DFT results

At the LAK on r²SCAN geometries level, a Zn atom (neighbours O at 1.86, 1.88 and 1.94 Å; nearest metal In at 2.97 Å; 4.1 Å from the defect) at an O vacancy holding one H (charge 0; as H on metal; the missing O was bonded to 1 In, 1 Ga and 1 Zn; nearest metals Ga at 2.0 Å, In at 2.1 Å, Zn at 2.5 Å, Zn at 3.3 Å and Zn at 3.7 Å) in amorphous In-Ga-Zn oxide (In:Ga:Zn = 5:1:6) (remark: not checked against measurements; a learned potential made the glass; it may ionize in a larger cell; the isotropic part lacks core polarization; this form is never the stable one in HSE06) shows a ⁶⁷Zn isotropic hyperfine parameter A_iso of 5.8 MHz, a smallest-magnitude principal value of the ⁶⁷Zn hyperfine tensor of -0.7 MHz, a ⁶⁷Zn hyperfine coupling Ayy (intermediate-magnitude principal value) of 1.3 MHz and a principal ⁶⁷Zn HFCC (largest in magnitude) of 16.8 MHz.

At the r²SCAN level, a Zn atom (neighbours O at 1.88, 2.12 and 2.12 Å; H at 1.57 Å; nearest metal In at 2.83 Å; 1.57 Å from the defect) at an O vacancy holding one H (charge 0; as H on metal; the missing O was bonded to 3 In and 1 Zn; nearest metals In at 1.9 Å, In at 2.4 Å, Zn at 2.5 Å, In at 2.6 Å and Zn at 3.6 Å) in amorphous In-Ga-Zn oxide (In:Ga:Zn = 4:2:3) (remark: not checked against measurements; a learned potential made the glass; it may ionize in a larger cell; the isotropic part lacks core polarization; this form is never the stable one in HSE06) shows a ⁶⁷Zn isotropic hyperfine parameter A_iso of 54.9 MHz, a smallest-magnitude principal value of the ⁶⁷Zn hyperfine tensor of 51.9 MHz, a ⁶⁷Zn hyperfine coupling Ayy (intermediate-magnitude principal value) of 53.4 MHz and a principal ⁶⁷Zn HFCC (largest in magnitude) of 59.4 MHz.

According to LAK on r²SCAN geometries, a Zn atom (neighbours O at 1.89, 1.94, 1.97 and 2.22 Å; nearest metal Zn at 2.92 Å; 6.52 Å from the defect) at an O vacancy holding one H (charge 0; as H on metal; the missing O was bonded to 2 Ga and 1 Zn; nearest metals Ga at 1.7 Å, Zn at 2.0 Å, Ga at 2.9 Å, Zn at 3.0 Å and Zn at 3.3 Å) in a-GaZnO (Ga:Zn = 1:5) (remark: not checked against measurements; a learned potential made the glass; it may ionize in a larger cell; the isotropic part lacks core polarization; this form is never the stable one in HSE06) has a ⁶⁷Zn isotropic hyperfine parameter A_iso of 15.4 MHz, a smallest-magnitude principal value of the ⁶⁷Zn hyperfine tensor of 14.7 MHz, a ⁶⁷Zn hyperfine coupling Ayy (intermediate-magnitude principal value) of 15.2 MHz and a principal ⁶⁷Zn HFCC (largest in magnitude) of 16.3 MHz.

At the HSE06 on r²SCAN geometries level, a Zn atom (neighbours O at 1.85, 1.88 and 1.89 Å; nearest metal Zn at 2.73 Å; 2.55 Å from the defect) at an O vacancy with two H 3.0 Å away (charge +1; as H2; the missing O was bonded to 1 Ga and 2 Zn; the metals nearest to the vacant site are Ga at 1.8 Å, Zn at 2.6 Å, Zn at 2.8 Å, In at 3.1 Å and Ga at 3.7 Å) in amorphous InGaZnO4 of low density (4.75 g/cm³) (remark: not checked against measurements; a learned potential made the glass; the structure isn't a minimum in HSE06; the isotropic part lacks core polarization; this form is never the stable one in HSE06) shows a ⁶⁷Zn isotropic hyperfine parameter A_iso of -0.3 MHz, a smallest-magnitude principal value of the ⁶⁷Zn hyperfine tensor of -0.7 MHz, a ⁶⁷Zn hyperfine coupling Ayy (intermediate-magnitude principal value) of 2.2 MHz and a principal ⁶⁷Zn HFCC (largest in magnitude) of -2.4 MHz.

At the r²SCAN level, a Zn atom (neighbours O at 1.97, 2.01, 2.02 and 2.24 Å; nearest metal Ga at 2.97 Å; 2.05 Å from the defect) at an O vacancy holding one H (charge 0; as H on metal; the missing O was bonded to 1 In, 2 Ga and 1 Zn; nearest metals Ga at 1.9 Å, Zn at 2.1 Å, Ga at 2.5 Å, In at 2.7 Å and Ga at 3.3 Å) in amorphous In-Ga-Zn oxide (In:Ga:Zn = 2:3:1) (remark: not checked against measurements; a learned potential made the glass; it may ionize in a larger cell; the isotropic part lacks core polarization; this form is never the stable one in HSE06) shows a ⁶⁷Zn isotropic hyperfine parameter A_iso of 153 MHz, a smallest-magnitude principal value of the ⁶⁷Zn hyperfine tensor of 147 MHz, a ⁶⁷Zn hyperfine coupling Ayy (intermediate-magnitude principal value) of 149 MHz and a principal ⁶⁷Zn HFCC (largest in magnitude) of 162 MHz.

According to r²SCAN, a Zn atom (neighbours O at 1.92, 1.96 and 2.01 Å; nearest metal In at 2.73 Å; 1.93 Å from the defect) at an O vacancy with one H 2.6 Å away (charge 0; as H on metal; the missing O was bonded to 3 In and 1 Zn; the metals nearest to the vacant site are In at 1.8 Å, Zn at 1.9 Å, In at 2.2 Å, In at 2.7 Å and In at 3.4 Å) in a-InZnO (In:Zn = 2:1) (remark: not checked against measurements; a learned potential made the glass; the structure isn't a minimum in HSE06; it may ionize in a larger cell; the isotropic part lacks core polarization; this form is never the stable one in HSE06) has a ⁶⁷Zn isotropic hyperfine parameter A_iso of 134 MHz, a smallest-magnitude principal value of the ⁶⁷Zn hyperfine tensor of 122 MHz, a ⁶⁷Zn hyperfine coupling Ayy (intermediate-magnitude principal value) of 128 MHz and a principal ⁶⁷Zn HFCC (largest in magnitude) of 152 MHz.

According to LAK on r²SCAN geometries, a Zn atom (neighbours O at 1.95, 1.98 and 2.08 Å; H at 1.76 Å; nearest metal Zn at 2.82 Å; 1.76 Å from the defect) at an O vacancy holding one H (charge 0; as H on metal; the missing O was bonded to 1 Ga and 3 Zn; nearest metals Zn at 1.8 Å, Zn at 2.0 Å, Ga at 2.2 Å, Zn at 2.5 Å and Zn at 3.2 Å) in non-crystalline In–Ga–Zn oxide with [In]:[Ga]:[Zn] = 1:3:6 (remark: not checked against measurements; a learned potential made the glass; the isotropic part lacks core polarization; this form is never the stable one in HSE06) has a ⁶⁷Zn isotropic hyperfine parameter A_iso of 20.5 MHz, a smallest-magnitude principal value of the ⁶⁷Zn hyperfine tensor of 18.5 MHz, a ⁶⁷Zn hyperfine coupling Ayy (intermediate-magnitude principal value) of 19.1 MHz and a principal ⁶⁷Zn HFCC (largest in magnitude) of 24.0 MHz.

According to LAK on r²SCAN geometries, a Zn atom (neighbours O at 1.96, 2.01 and 2.02 Å; H at 1.61 Å; nearest metal Zn at 2.78 Å; 1.61 Å from the defect) at an O vacancy holding one H (charge 0; as H on metal; the missing O was bonded to 1 In and 2 Zn; nearest metals Zn at 1.8 Å, Zn at 1.9 Å, In at 2.7 Å, Zn at 3.2 Å and Zn at 3.7 Å) in amorphous In-Zn oxide (In:Zn = 1:1) (remark: not checked against measurements; a learned potential made the glass; the isotropic part lacks core polarization; this form is never the stable one in HSE06) has a ⁶⁷Zn isotropic hyperfine parameter A_iso of 13.0 MHz, a smallest-magnitude principal value of the ⁶⁷Zn hyperfine tensor of 12.0 MHz, a ⁶⁷Zn hyperfine coupling Ayy (intermediate-magnitude principal value) of 12.5 MHz and a principal ⁶⁷Zn HFCC (largest in magnitude) of 14.4 MHz.

At the r²SCAN level, a Zn atom (neighbours O at 1.93, 1.95, 1.96 and 2.04 Å; nearest metal Zn at 2.82 Å; 4.26 Å from the defect) at an O vacancy (charge +1; the missing O was bonded to 4 Zn; nearest metals Zn at 1.8 Å, Zn at 2.1 Å, Zn at 3.1 Å, Zn at 3.2 Å and In at 3.4 Å) in non-crystalline In–Ga–Zn oxide with [In]:[Ga]:[Zn] = 1:1:4 (remark: not checked against measurements; a learned potential made the glass; it may ionize in a larger cell; the isotropic part lacks core polarization; this form is never the stable one in HSE06) shows a ⁶⁷Zn isotropic hyperfine parameter A_iso of 8.6 MHz, a smallest-magnitude principal value of the ⁶⁷Zn hyperfine tensor of 8.1 MHz, a ⁶⁷Zn hyperfine coupling Ayy (intermediate-magnitude principal value) of 8.6 MHz and a principal ⁶⁷Zn HFCC (largest in magnitude) of 9.2 MHz.